DFT results

Within r2SCAN+rVV10, a surface Hf atom (bonded to 6 O, and to Cl of the adsorbate; 1.9 Å below the adsorbate-free surface's top heavy atom; one of 3 alike) beside reacted GeCl4 (split into Cl3Ge (on Hf and O) and Cl (on Hf)) on hydroxylated monoclinic HfO$_2$(-111) surface (2.3 terminal OH/nm², 2.3 bridging OH/nm²) (adsorption density 0.76 nm⁻²) (remark: other products may be lower) is found to have a shortest bond length Hf-O of 2.01 Å, a longest bond length Hf-O of 2.25 Å and a bond length Hf-Cl (to the adsorbate) of 2.73 Å.